First-principles data

| Compound | Space group | Case | Functional | Result |
|---|---|---|---|---|
| MgPtPd4 | Cmmm | (010) surface, 17.4 Å film | PBEsol+DMFT | largest screened d-shell local moment in the paramagnetic phase 0.075 μB; largest instantaneous d-shell magnetic moment 0.652 μB; quasi-particle mass in units of the bare band mass 1.076 |
| Ti2VCN2 | I4/mmm, tetragonal | neutral C vacancy, 30-atom cell | PBEsol+DMFT | largest screened d-shell local moment in the paramagnetic phase 0.380 μB; largest instantaneous d-shell magnetic moment 1.827 μB |
| Ti6CuTe2 | - | (10-10) thin film, about 12 Å thick (on the ordered crystal's own axes) | PBEsol+DMFT | largest screened d-shell local moment in the paramagnetic phase 0.773 μB; largest instantaneous d-shell magnetic moment 1.803 μB; quasi-particle mass in units of the bare band mass 1.504 |
| CoAg2Al2 | R3m | Pt substituting for Co, 1 in 7 | PBEsol+DMFT | largest screened d-shell local moment in the paramagnetic phase 0.652 μB; largest instantaneous d-shell magnetic moment 1.526 μB |